DFT results

LAK on r2SCAN geometries predicts that R3m InGaZnO4 with 11.1% of the Ga atoms replaced by Se (1.4×10²¹ cm⁻³) (gallium and zinc occupying different crystal layers, neutral dopant superlattice, r2SCAN cell parameters of the undoped host, site symmetry m (C_s), SOC excluded) (remark: not checked against measurements; another form is close in energy, and other methods may prefer it) has a net magnetisation per impurity atom of 1 μB, a magnetic moment of the selenium atom of 0.44 μB and a magnetization on the sites adjacent to Se of 0.27 μB.

hybrid DFT (HSE06) predicts that a V_As–H complex near the Al2O3/cation-terminated In0.5Ga0.5As(001) interface (2.0 Å into In0.5Ga0.5As from interface 1 (cation-terminated top (001) face of In0.5Ga0.5As, in contact with Al2O3)) (remark: one site in one model; the passivant doesn't stay bonded at the defect; its depth differs with its charge) has a net spin moment, q = +4 of 0.00 μB, a shortest bond distance from the H atom, to a neighbouring O, charge state +4 of 1.025 Å and an intrinsic atomic orbital charge, H atom, q = +4 of 0.39 e.

DFT (r2SCAN) predicts that an O atom (bonded to 4 Zn; 2.71 Å from the defect) at interstitial H (charge -1; as H on metal; nearest metals Zn at 1.7 Å, Ga at 1.8 Å, Zn at 3.1 Å, Zn at 3.2 Å and Ga at 3.2 Å) in amorphous Ga-Zn oxide (Ga:Zn = 1:1) (remark: such values missed their lab check; a learned potential made the glass; usually not the lowest form at this charge) has a ¹⁷O quadrupole coupling C_Q (eQV_zz/h) of 0.54 MHz and an asymmetry η_Q of the quadrupole coupling tensor of 0.85.

r2SCAN+rVV10 predicts that the band of the Si-O stretch of OH bonded to Hf and Si (one mode per cell) at the reacting site after the step O-H* + Hf(NEt2)4 → O-Hf(NEt2)3* + HNEt2 on α-cristobalite SiO2(101) slab bearing 4.9 single silanols (≡Si-OH) per square nanometer of surface (1.6 nm² supercell) (remark: the product may have lower forms) has an avg. bond length (stretching bonds) of 1.649 Å, a Cartesian force constant of the bonded pair projected onto the bond axis of 22.3 eV/Å² and a relative weight of the specified vibration in the band of 80 %.

ωB97M-V/SMD//B3LYP-D4 gives the aqueous cleavage of the Si-Si bond of SiH2F-SiH3 (a cluster model of silicon) by acid hydrolysis with H3O⁺ (3 further explicit waters, etchant at 1 mol/L, associative path) (remark: this method missed its lab check; probably too high, as the hydronium must stay beside the bond) a Gibbs free energy barrier at 25 °C (largest rise from the reactants or any preceding minimum) of 154.5 kJ mol⁻¹, a log10 of the pseudo-first-order Eyring rate constant per bond in s⁻¹ at 25 °C and 1 mol/L etchant of -14.3 and a common logarithm of the per-bond second-order rate constant k_2 in L mol⁻¹ s⁻¹ (Eyring theory, 25 °C, infinite dilution) of -14.3.

r2SCAN+rVV10 gives a freestanding anatase-phase (I41/amd) TiO2 nanosheet with (101) faces and 6 cation layers (p(2×1), clean surfaces, 2 substitutional Sc at Ti sites with 1 O vacancy per 39 Å² cell, dopants in the middle of the film) (remark: not checked against measurements) a mean doping-induced bond-vector change in cation layer 1 from the surface, averaged over both faces of 0.04 Å, a mean doping-induced bond-vector change in cation layer 2 from the surface, averaged over both faces of 0.17 Å and a mean doping-induced bond-vector change in cation layer 3 from the surface, averaged over both faces of 0.37 Å.

hybrid DFT (HSE06) predicts that La-site vanadium in hexagonal lanthanum(III) oxide in No. 164 (charge 0, spin 1, about C3v symmetry, nucleus: O with 5 La at 2.43 to 2.80 Å, 3.46 Å from the atom with the most spin, mean of 3 alike) has an isotropic hyperfine parameter a for ¹⁷O of -0.48 MHz, an anisotropic ¹⁷O hyperfine coupling constant b (A∥ = a + 2b) of -0.32 MHz, an eQV_zz/h at the ¹⁷O nucleus of 1.22 MHz, an asymmetry of the EFG tensor of 0.11, a net spin within the atom's Voronoi cell of 0.002 electrons and a PAW-sphere p spin population of the atom of 0.001 electrons.

r2SCAN+rVV10 gives acetic acid adsorbed on Si(100)-(2×1), with one Br on each dimer atom (coverage 0.85 per nm², intact) a surface preparation energy (distortion to the adsorption geometry) of 0.01 eV, an adsorbate distortion energy of 0.00 eV, a ΔE_int of the deformed adsorbate and slab of -0.33 eV and a nonlocal dispersion contribution to the adsorption energy of -0.16 eV.

ωB97M-V/SMD//B3LYP-D4 predicts that the first intermediate in the aqueous cleavage of the Si-O bond of SiF3-OHf(OH)3 (a cluster model of a silicate of Hf) by OH⁻ (3 further explicit waters, etchant at 1 mol/L, associative path; at this point: adduct) has a Wiberg bond index of the Si–O bond to the leaving group of 0.78, a central Si atomic charge (IAO) of 1.97 e and an intrinsic atomic orbital (IAO) charge of the departing oxygen of -0.98 e.

rev-vdW-DF2 gives an ordered monolayer of the thiol C8H18S (R-SH → RS* + H*, R = octyl, H* on a surface anion) on pristine (1-102) face of the α polymorph of Al2O3 (molecules packed at 4.11 per nm², 1 to a cell) (remark: this kind of calculation missed its lab check) a SAM thickness (uncoated surface's top atom to molecules' top atom, H atoms excluded) of 9.0 Å.

LAK on r2SCAN geometries gives a Ga atom (bonded to 4 O; 3.36 Å from the defect) at interstitial H (charge -1; as H on metal; nearest metals Zn at 1.6 Å, Zn at 1.8 Å, Zn at 2.6 Å, Ga at 2.9 Å and Ga at 3.4 Å) in amorphous indium gallium zinc oxide with an atomic ratio of In:Ga:Zn = 1:3:6 (remark: such values missed their lab check; a learned potential made the glass; usually not the lowest form at this charge; includes a lasting rearrangement of the glass) a ⁷¹Ga quadrupolar coupling constant C_Q of -10.6 MHz.

r2SCAN+rVV10//rev-vdW-DF2 gives the surface reaction ZrF4* + AlI2* → AlFI2* + ZrF3* on Al-terminated D0_23-ZrAl3(110) (remark: this method puts whole depositions too far uphill) a reaction energy for separately adsorbed reactants and products of 0.52 eV.